DFT results

- a-In-Zn-O (cation ratio In:Zn = 1:1), O atom (bonded to 2 In and 2 Zn; 3.57 Å from the defect) at an O vacancy holding one H (charge +1; as H on metal; the missing O was bonded to 4 In; nearest metals In at 2.1 Å, In at 2.1 Å, In at 2.4 Å, In at 2.5 Å and In at 3.6 Å): LAK on r2SCAN geometries (remark: such values missed their lab check; a learned potential made the glass; the sign means little, as η is near 1) nuclear quadrupole coupling constant C_Q of ¹⁷O 3.09 MHz